formula & space group & system & experimental value & method & workfunction [eV] \\
\hline
Co8Ni3 & C2/m & (113)-oriented surface & - & r2SCAN & 5.0 \\
ThMo2Ge2C & P4/mmm & (101)-oriented surface & - & r2SCAN+rVV10 & 4.2 \\
Co3Ga2 & R-3m & (02-21)-oriented surface & - & r2SCAN & 4.7 \\
BaPd5Sn3 & Cmcm & (010) surface & - & r2SCAN & 3.7 \\
hexagonal Mn3Ge & P63/mmc & (20-21)-oriented surface & - & r2SCAN & 4.2 \\
Ti6In2O & C2/m & (401)-oriented surface & - & r2SCAN & 4.0 \\
Pb3Sn & P-4m2 & (112) surface & - & r2SCAN+rVV10 & 3.9 \\
ThAuAl2 & Cmcm & (112)-oriented surface & - & r2SCAN & 3.9 \\
MgHf5N6 & C2/m & (131)-oriented surface & - & r2SCAN & 1.9 \\
Ti4SiN2 & P63/mmc & (10-11)-oriented surface & - & r2SCAN & 3.6 \\
Sc2Ni3P4 & Cmce & (131)-oriented surface, NM calculation & - & r2SCAN & 4.6 \\
KPd5Sb3 & Cmcm & (010) surface & - & r2SCAN & 4.0 \\
Zr3B4 & Immm & (001)-oriented surface & - & r2SCAN & 3.7 \\
Zr8Pd3In & P4/mmm & (106)-oriented surface & - & r2SCAN & 3.9 \\
C11b WSi2 & - & (101)-oriented surface & WSi2 (I4/mmm): work function = 4.7 eV (approximate mid-value of reported values) & PBEsol & 5.1 \\
Co3Ge2 & R-3m & (10-11)-oriented surface & - & r2SCAN & 4.7 \\
W5Si3 & I4/mcm & (110) surface & - & r2SCAN & 4.8 \\
Fe4Co5Ge & C2/m & (310) surface & - & r2SCAN & 4.5 \\
NiAuIn2 & P-3m1 & (01-11) surface, no spin & - & r2SCAN & 4.4 \\
YZr4N4 & I4/m & (310)-oriented surface & - & r2SCAN & 2.7 \\
HfPtGe & Pnma & (112)-oriented surface & - & PBEsol & 4.5 \\
Zr8C3N2 & C2/m & (221)-oriented surface & - & r2SCAN+rVV10 & 3.5 \\
Hf4BN2 & Cmcm & (001)-oriented surface & - & r2SCAN & 3.7 \\
FeGe2 & I4/mcm & (112) surface & - & r2SCAN & 4.3 \\
Pd2AgAl & Fm-3m & (110)-oriented surface & - & r2SCAN & 4.6 \\
CaZnPb & P63/mmc & (10-12)-oriented surface & - & r2SCAN & 3.4 \\
ThCo2Al5 & Immm & (121)-oriented surface, NM calculation & - & r2SCAN & 4.2 \\
Cu3In & Pmmn & (100)-oriented surface & - & r2SCAN & 4.6 \\
1T-CrTe2 & P-3m1 & (0001)-oriented surface & - & r2SCAN+rVV10 & 5.6 \\
YPdSi & Pmmn & (021) surface & - & r2SCAN & 3.1 \\
SrPdAl & Pbcm & (100)-oriented surface & - & r2SCAN & 2.4 \\
CaNbO3 & Pnma & (120)-oriented surface & - & PBEsol & 2.9 \\